{"compound": "Ca5MgTe6", "space_group": "P31m", "method": "GGA-PBEsol", "remark": "doubtful: the cell and its end members may not have kept one structure", "mixing energy relative to MgTe and CaTe in the P63mc structure [meV per atom]": 20.38}
{"compound": "Ca2MgTe3", "space_group": "Cmcm", "method": "PET-OMAD-S (machine-learned potential)", "remark": "doubtful: the cell and its end members may not have kept one structure", "mixing energy relative to MgTe and CaTe in the P63mc structure [meV per atom]": 26.76}